Mn on Zr's site in 1T-ZrSe2 (P-3m1) was studied in HSE06, where its (0/−1) charge transition level above the VBM equals 0.30 eV and its (0/−1) charge transition level below the CBM equals 0.66 eV.
Within r2SCAN with HSE06 band edges, Zr on Ho's site in PrHo3S6 (P21/m) (site 2e at 0.16 0.25 0.59, in the growth that favours it most) (remark: further charges may be stable) is found to have an energy of defect formation with the Fermi level at the gap centre of -0.63 eV.
Within r2SCAN with HSE06 band edges, Si on B's site in SrMgB2O5 (P21/c) (site 4e at 0.36 0.63 0.12) is found to have a (+1/−1) charge transition level above the VBM of 4.52 eV and a (+1/−1) charge transition level below the CBM of 2.10 eV.
Within r²SCAN, the (0001) surface of YMgPd (P-62m) (ending in Mg3Pd2 over Y3Pd) is found to have a work function of 3.49 eV.
Bi3 O7 Ru1 (C2221) was studied in r²SCAN, where its shortest Ru–O bond length equals 1.92 Å and its shortest Bi–O bond length equals 2.26 Å.
a (100)-oriented hafnium disulphide surface (Fd-3m) (HfS2-terminated, with HfS2 beneath, from the bulk band edges) was studied in r²SCAN, where its electron affinity (EA) equals 5.31 eV.
a (10-10)-oriented hexagonal Sc3In surface (ScIn-terminated, with 2 Sc beneath) was studied in r²SCAN, where its work function equals 3.87 eV.
Within r²SCAN, the (100) surface of VMo2O6 (P42/mnm) (ending in 3 O over VMo2) is found to have a magnetization integrated within the sphere around each topmost V atom of 1.13 μ_B.
a (110)-oriented argyrodite Ag7PS6 surface (AgS2-terminated, with 2 Ag beneath, from the bulk band edges) was studied in r²SCAN, where its electron affinity (EA) equals 4.29 eV.
Fe2 Se1 (Cmcm) was studied in r2SCAN+rVV10, where its E_exfol equals 25.6 meV/Å^2, its energy cost per atom of exfoliating a layer equals 53 meV per atom, its density of states D(EF) of the free-standing layer equals 0.46 per eV per atom, its Φ_monolayer equals 5.09 eV and its monolayer total magnetic moment equals 5.77 μB per formula unit.
One bismuth and one antimony atom with their lattice sites swapped in Bi1 Sb3 Te6 (R3m) (charge: 0) was studied in r2SCAN+rVV10, where its close anti-site pair energy equals -0.03 eV.
Within r²SCAN, V_Ga^{0} in La4Ga2O9 cuspidine (4e (0.28, 0.69, 0.87), Ga-rich environment) is found to have an E_f of 7.66 eV.
Within r²SCAN, the (10-11) surface of AlGeP (P3m1) (ending in Al over P, from the bulk band edges) is found to have an electron affinity (EA) of 4.54 eV.
Within PBE0, the (V_O–B_Be) defect complex in wurtzite beryllia (P63mc) (remark: B_Be–v_O(-3) can rearrange into a lower defect; B_Be–v_O(-5) can rearrange into a lower defect; B_Be–v_O(-5) is lower with its parts further apart; some electrons of B_Be–v_O(-5) may be the host's own; B_Be–v_O(-5) may not be converged; B_Be–v_O can rearrange into a lower defect) is found to have a (−3/−5) charge transition level above the VBM of 9.66 eV.
Within r2SCAN with HSE06 band edges, interstitial O in Sc2WO6 (P42/mnm) (in the growth that favours it most) (remark: further charges may be stable) is found to have a defect formation energy ΔHD,q (q = 0, EF = EV) of 2.65 eV, a defect formation energy ΔHD,q (q = -1, EF = EV) of 5.08 eV and a defect formation energy ΔHD,q (q = -2, EF = EV) of 6.60 eV.
Within HSE06, the (Si_Al–Ga_Al) defect complex in sapphire (aluminium oxide) (remark: some electrons of Ga_Al–Si_Al(-3) may be the host's own) is found to have a (−1/−3) charge transition level above the VBM of 7.35 eV and a (−1/−3) charge transition level below the CBM of 0.75 eV.
In(TeO3)Cl (P21/c) was studied in r2SCAN+rVV10, where its shortest Te–O bond length equals 1.90 Å, its shortest In–O bond length equals 2.11 Å and its shortest In–Cl bond length equals 2.59 Å.
Vacancy-mediated Cu self-diffusion in 2H Cu3Al martensite (path: the easiest that leads in all three directions) was studied in r2SCAN on a learned potential's paths, where its energy barrier for 3D migration equals 0.97 eV.
A disordered solid solution of Ba3V1.3Nb0.7O8 (R-3m) was studied in HSE06, where its calculated VBM–CBM gap equals 5.47 eV.
cesium scandium molybdate (P-3m1) was studied in r²SCAN, where its shortest Mo–O bond length equals 1.72 Å, its shortest Sc–O bond length equals 2.09 Å and its shortest Cs–O bond length equals 3.27 Å.
Within r²SCAN, a (10-10)-oriented Ga3 Ti5 surface (P63/mcm) (Ga-terminated, with Ti beneath) is found to have a mean in-plane tensile surface stress of 2.3 N/m.
Tb_W in B1 O9 Tb3 W1 (P63) was studied in r2SCAN with HSE06 band edges (remark: 4f levels left out), where its (0/−1) charge transition level above the VBM equals 1.57 eV, its (0/−1) charge transition level below the CBM equals 3.29 eV, its (−2/−3) charge transition level above the VBM equals 1.99 eV and its (−2/−3) charge transition level below the CBM equals 2.87 eV.
Within r2SCAN with HSE06 band edges, O vacancy in orthorhombic Y2TiO5 (Pnma) (site 4c at 0.27 0.25 0.38) (remark: further charges may be stable) is found to have a (+2/+1) charge transition level above the VBM of 3.60 eV, a (+2/+1) charge transition level below the CBM of 1.59 eV, a (+1/0) charge transition level above the VBM of 3.85 eV and a (+1/0) charge transition level below the CBM of 1.34 eV.
Within r²SCAN, a (010)-oriented magnesium pyrosulfate surface (P-1) (terminated by half a plane of Mg, with O beneath) is found to have an E_surf of 0.50 J/m2.
A disordered solid solution of (Gd0.125Y0.875)2WO6 (P212121) was studied in r²SCAN, where its atomic volume equals 13.1 Å³ per atom.
The (V_As–Si_As) defect complex in cubic boron arsenide (F-43m) was studied in HSE06 (remark: Si_As–v_As(0) can rearrange into a lower defect; shallow levels aren't counted), where its highest stable q equals 0 e.
Within r²SCAN, the (001) surface of Ca2Sb2O2Se3 (C2/m) (ending in half a plane of Se over Sb) is found to have an E_surf of 0.25 J/m2.
Within r2SCAN with HSE06 band edges, C_O in Au3 O6 Sc1 (P-1) (crystallographic site 2i, (x, y, z) = (0.18, 0.14, 0.65)) (remark: further charges may be stable) is found to have a zero-phonon line for hole capture in charge state -1 of 1.57 eV, a Franck-Condon shift dFC for capture of a hole by a center of charge -1 of 0.36 eV, an avg. phonon energy (h⁺ capture at q = -1) of 58 meV, a crossing-point barrier for nonradiative multiphonon hole capture by the center in charge state -1 of 1.03 eV, a vertical emission energy for radiative hole capture by the -1 state of 1.22 eV and a full width at half maximum of the emission band at 300 K for hole capture at charge -1 of 0.38 eV.
Within r²SCAN, a (0001)-oriented Al1 F9 Y2 surface (P-3m1) (terminated by half a plane of F, with Al beneath and, on the other side, terminated by half a plane of F, with Y beneath) is found to have a γ_avg of 0.76 J/m2, an E − E_VBM of occupied surface states of 1.27 eV, a depth of empty surface states below the conduction band minimum of 0.10 eV and a mean direction-averaged surface stress (tensile positive) of 0.4 N/m.
Br_Se in Ag1 Cu2 P1 Se4 (I-42m) (at the chemical potential limit most favorable to the defect) was studied in r2SCAN with HSE06 band edges (remark: further charges may be stable), where its defect formation energy ΔHD,q (q = +1, EF = EV) equals 1.95 eV, its defect formation energy ΔHD,q (q = 0, EF = EV) equals 1.44 eV and its defect formation energy ΔHD,q (q = -1, EF = EV) equals 2.13 eV.
Within r²SCAN, V_Cu^{0} in Bi1 Cu1 O3 (Pnma) (under copper-rich conditions) is found to have a formation energy before relaxation of 5.62 eV and a change in total magnetic moment of 1 μ_B.
Within r2SCAN+rVV10, the (10-1) surface of SnSbBS4 (P21) (ending in Sn over S) is found to have a mean in-plane tensile surface stress of -0.1 N/m.